crystal & case & theory & remark & result \\
\hline
SiOCH, modeled as methylated amorphous SiO$_2$ with 2.8 Si-CH$_3$ and 1.4 OH per nm² & reaction RuCpEt(CO)2 → Ru(C5H5)Et(CO)* + CO (RuCpEt(CO)2 = dicarbonyl(cyclopentadienyl)(ethyl)ruthenium), cell footprint 1.45 nm², gas pressure set to 10 Pa & transition-state theory on optB88-vdW//r²SCAN+rVV10 & r2SCAN+rVV10 missed its lab check on sticking probabilities; one patch of a glass that a learned potential made; the slab may have a lower form; with estimated vibrations & log10 of the rate constant of the reaction from the adsorbed state in s⁻¹ (250 °C) -6.7 \\
bare (110) face of tungsten & reaction Mo(PhEt)2 → C16H19Mo* + H* (by C-H scission; Mo(PhEt)2 = bis(ethylbenzene)molybdenum) at a full inhibitor layer of acetic acid (bound by AcOH → C2H3O2* + ½ H2; 7.4 per nm²), cell footprint 1.48 nm², gas pressure set to 10 Pa & transition-state theory on optB88-vdW//r²SCAN+rVV10 & not checked against measurements; a structure isn't fully relaxed; from a constrained structure, not a true saddle; the inhibitors move aside, over an unknown barrier; with estimated vibrations & log10 of the rate constant of the reaction from the adsorbed state in s⁻¹ (250 °C) -35.9 \\
amorphous HfO$_2$ surface with an OH density of 6.7 nm⁻² & reaction [C2H5O]* + MoCl5 → Cl* + [C2H5O]MoCl4 at a full inhibitor layer of ethanol (bound by EtOH + OH* → C2H5O* + H2O; 5.9 per nm²), less one molecule per cell,, cell footprint 1.19 nm², gas pressure set to 10 Pa & transition-state theory on HSE06-D3(BJ)//r²SCAN+rVV10 & not checked against measurements; a structure isn't fully relaxed; from a constrained structure, not a true saddle; its electronic state is in doubt; one patch of a glass that a learned potential made; the top may be a constrained point on the way into the layer; with estimated vibrations & log10 of the rate constant of the reaction from the adsorbed state in s⁻¹ (400 °C) 7.2 \\
bare TiN(100) & reaction Ru(dmbd)(CO)3 → Ru(CO)3* + dmbd* (Ru(dmbd)(CO)3 = tricarbonyl(2,3-dimethylbutadiene)ruthenium) at a full inhibitor layer of acetic acid (bound by AcOH → C2H3O2* + ½ H2; 5.6 per nm²), 1.78 nm² cell, gas at 10 Pa & transition-state theory on optB88-vdW//r²SCAN+rVV10 & not checked against measurements; from a constrained structure, not a true saddle; its electronic state is in doubt; with estimated vibrations & log10 of the rate constant of the reaction from the adsorbed state in s⁻¹ (250 °C) -28.5 \\
amorphous Si3N4 with 4.3 NH2 and 4.3 NH per nm² & reaction [C5H7O2]* + Ru(dmpd)2 → dmpd* + [C5H7O2]Ru(dmpd) (Ru(dmpd)2 = bis(2,4-dimethylpentadienyl)ruthenium) at a full inhibitor layer of acetylacetone (enol) (bound by Hacac + NH2* → C5H7O2* + NH3; 3.4 per nm²), less one molecule per cell,, 1.16 nm² cell, gas at 10 Pa & transition-state theory on ωB97M-V//r²SCAN+rVV10 & not checked against measurements; from a constrained structure, not a true saddle; its edge-sharing tetrahedra may be unusually reactive; one patch of a glass that a learned potential made; the slab has a lower form; with estimated vibrations & log10 of the rate constant of the reaction from the adsorbed state in s⁻¹ (250 °C) -57.9 \\
silicon (100) surface, 2×1 dimer reconstruction, with one hydrogen atom on each dimer atom & reaction [C4H9O3P]H* + Ru(EtCp)2 → [C4H9O3P]Ru(EtCp)* + EtCpH (Ru(EtCp)2 = bis(ethylcyclopentadienyl)ruthenium) at a full inhibitor layer of butylphosphonic acid (bound by BuPO3H2 + H* → PC4H10O3* + H2; 5.1 per nm²), cell footprint 1.18 nm², gas pressure set to 10 Pa & transition-state theory on HSE06-D3(BJ)//r²SCAN+rVV10 & not checked against measurements; from a constrained structure, not a true saddle; with estimated vibrations & log10 of the rate constant of the reaction from the adsorbed state in s⁻¹ (250 °C) -58.3 \\
amorphous Al$_2$O$_3$ surface with an OH density of 7.2 nm⁻² & reaction [C4H10O3Si]H* + MoCl5 → [C4H10O3Si]MoCl4* + HCl at a full inhibitor layer of butyltrihydroxysilane (bound by Si(nBu)(OH)3 + OH* → SiC4H11O3* + H2O; 3.6 per nm²), less one molecule per cell,, cell footprint 1.11 nm², gas pressure set to 10 Pa & transition-state theory on HSE06-D3(BJ)//r²SCAN+rVV10 & not checked against measurements; one patch of a glass that a learned potential made; the reference layer relaxed to a lower form; the slab has a lower form; with estimated vibrations & log10 of the rate constant of the reaction from the adsorbed state in s⁻¹ (400 °C) 6.0 \\
bare (111) face of copper & reaction Ru(EtCp)(NC4H4) → Ru(NC4H4)* + EtCp* (Ru(EtCp)(NC4H4) = (ethylcyclopentadienyl)(pyrrolyl)ruthenium), cell footprint 0.88 nm², gas pressure set to 10 Pa & transition-state theory on optB88-vdW//r²SCAN+rVV10 & r2SCAN+rVV10 missed its lab check on sticking probabilities; a lower, reacted state exists; crowded by its periodic images; the saddle may be that of another motion; with estimated vibrations & log10 of the rate constant of the reaction from the adsorbed state in s⁻¹ (250 °C) -10.5 \\
hydroxylated monoclinic ZrO2(-111), with 4.5 bridging OH per nm² & reaction SiMe2(NMe2)2 → SiMe2(NMe2)* + NMe2* (SiMe2(NMe2)2 = bis(dimethylamino)dimethylsilane), 1.33 nm² cell, gas at 10 Pa & transition-state theory on HSE06-D3(BJ)//r²SCAN+rVV10 & r2SCAN+rVV10 missed its lab check on sticking probabilities; a lower path may exist; includes a rearrangement of the surface; with estimated vibrations & log10 of the rate constant of the reaction from the adsorbed state in s⁻¹ (250 °C) -3.2 \\
bare Mo(110) & reaction Mo(NtBu)2(NMe2)2 → Mo(NtBu)(NMe2)2* + NtBu* (Mo(NtBu)2(NMe2)2 = bis(tert-butylimido)bis(dimethylamido)molybdenum) at a full inhibitor layer of butylphosphonic acid (bound by BuPO3H2 → PC4H10O3* + ½ H2; 5.9 per nm²), less one molecule per cell,, 1.54 nm² cell, gas at 10 Pa & transition-state theory on rev-vdW-DF2//r²SCAN+rVV10 & not checked against measurements; a structure isn't fully relaxed; a surface atom is drawn up, over an unknown barrier; from a constrained structure, not a true saddle; its electronic state is in doubt; the reference layer relaxed to a lower form; with estimated vibrations & log10 of the rate constant of the reaction from the adsorbed state in s⁻¹ (250 °C) -62.2 \\
bare Ru(0001) & reaction Ru(tmm)(CO)3 → Ru(tmm)(CO)2* + CO* (Ru(tmm)(CO)3 = tricarbonyl(trimethylenemethane)ruthenium) at a full inhibitor layer of C6H6 (bound by C6H6 → C6H6*; 2.5 per nm²), 1.57 nm² cell, gas at 10 Pa & transition-state theory on rev-vdW-DF2//r²SCAN+rVV10 & not checked against measurements; from a constrained structure, not a true saddle; includes a rearrangement of the surface; the inhibitors move aside, over an unknown barrier; the top may be a constrained point on the way into the layer; with estimated vibrations & log10 of the rate constant of the reaction from the adsorbed state in s⁻¹ (250 °C) -2.2 \\
amorphous WO3 with 4.1 OH per nm² (a model of tungsten's native oxide) & reaction MoOF4 → MoOF3* + F*, 1.46 nm² cell, gas at 10 Pa & transition-state theory on rev-vdW-DF2//r²SCAN+rVV10 & this method missed its lab check on sticking probabilities; one patch of a glass that a learned potential made; other bonds change too; with estimated vibrations & log10 of the rate constant of the reaction from the adsorbed state in s⁻¹ (250 °C) 9.0 \\